DFT results

Task: estimate the r2SCAN result for BaAg2Bi2 [I4/mmm].
Answer: formation energy -0.46 eV atom⁻¹

Q: What does r²SCAN+rVV10 give for Bi1 Cl1 Sr1 [P4/nmm]?
A: The formation energy is -1.77 eV atom⁻¹.

Task: estimate the r2SCAN result for F4 O12 Te7 [P1].
Answer: formation energy -1.30 eV atom⁻¹

Task: estimate the r2SCAN result for Ni3 P1 Pd3 Si2 [P-62m].
Answer: formation energy -0.59 eV atom⁻¹

Q: What does r²SCAN+rVV10 give for Ba3 N3 Re1 [P6_3/m]?
A: The formation energy is -0.88 eV atom⁻¹.

Q: What does PBEsol give for Be1 Ge2 Hf3 Tc3 [P-62m]?
A: The formation energy is -0.62 eV atom⁻¹.

Task: estimate the vdW-DF3-opt2 result for Cs5Ag3Cl4 [P-3m1].
Answer: formation energy -1.42 eV atom⁻¹

Q: What does r²SCAN+D4 give for Br2 Cd1 Sb2 [P-3m1]?
A: The formation energy is -0.60 eV atom⁻¹.

Q: What does r2SCAN give for Br4 Hg2 O5 Sb4 [C2/c]?
A: The formation energy is -1.05 eV atom⁻¹.

Task: estimate the HSE06 result for As2 Sr1 Zn2 [P-3m1].
Answer: formation energy -0.79 eV atom⁻¹

Task: estimate the PBEsol result for perovskite SrPdH3.
Answer: formation energy -0.60 eV atom⁻¹

Task: estimate the r²SCAN+rVV10 result for Al1 In1 K2 Te4 [I-42m].
Answer: formation energy -0.91 eV atom⁻¹